Q: What does HSE06 give for the point defect Cl_F (site 2 of 3) in F6Na3Ni (No. 14) (site fraction 1/24)?
A: The change in volume per atom is 3.234 %.

Task: estimate the HSE06 result for MnNi5 (No. 189).
Answer: density of states within about 0.2 eV of the Fermi level 0.339 states/eV per atom, spin polarisation near the Fermi level -37.70 % and largest spin moment on one atom 3.962 μB

Q: What does r2SCAN give for the (11-20) BaF6V surface (No. 166) (11.1 Å slab)?
A: The largest spin moment on one atom is 0.832 μB.

Task: estimate the HSE06+D3(BJ) result for Zr2TaSe5Te (Cm).
Answer: density of states within about 0.2 eV of the Fermi level 0.276 states/eV per atom

Task: estimate the rVV10 result for a 2D sheet of BrHIY (No. 164) (3-layer).
Answer: hole mass (harmonic mean over directions) 1.037 m_e

Q: What does SOGGA give for the point defect Sb_Cu (site 2 of 2) in BaCu3O4 (No. 65) (site fraction 1/12)?
A: The net spin moment of the cell is 1.975 μB and the largest spin moment on one atom is 0.355 μB.

Task: estimate the r2SCAN result for the (010) FeSSe surface (No. 14) (8.3 Å slab).
Answer: electron affinity 4.88 eV

Task: estimate the N12 result for the (100) AgAl2CuTe4 surface (No. 121) (15.2 Å slab).
Answer: electron affinity 4.22 eV

Q: What does MACE-MPA-0 (machine-learned potential) give for the point defect Fe_Ti in α-AuTi (site fraction 1/16)?
A: The substitution energy is 1.39 eV.

Q: What does r2SCAN give for the (110) NbRu2Ti surface (No. 123) (10.8 Å slab)?
A: The mean distance to the nearest neighbour is 2.615 Å, the distance between the film's outermost nuclei is 9.094 Å and the shortest distance between two atoms is 2.482 Å.

Q: What does PBEsol+D3 give for ordered BaIn1.5Ga0.5O4 (No. 166)?
A: The mean electron mass is 0.28 m_e.

Q: What does PBEsol give for Rb2TaF2Br4 (C2/m)?
A: The elastic Debye temperature is 117.5 K.

Task: estimate the r2SCAN result for the (11-20) surface of BiInF6 (R-3) (11.7 Å film).
Answer: electron affinity 4.12 eV

Task: estimate the PBEsol result for the neutral point defect H_i in Cr2FeO8Sr (No. 164) (supercell of 36 atoms) (remark: doubtful).
Answer: density of states within about 0.4 eV of the Fermi level 0.259 states/eV per atom, spin polarisation near the Fermi level -95.85 %, net spin moment of the cell 11 μB and largest spin moment on one atom 3.353 μB

Q: What does optB88-vdW give for the neutral point defect V_S (next to 1 Mo and 2 Ta) in MoS2Se2Ta (No. 26) (supercell of 24 atoms)?
A: The density of states within about 0.4 eV of the Fermi level is 0.420 states/eV per atom.

Task: estimate the r2SCAN result for ordered Mg0.1Zn0.3Cd0.6S0.2Te0.8 (No. 1).
Answer: mean distance from Zn to its nearest neighbour 2.356 Å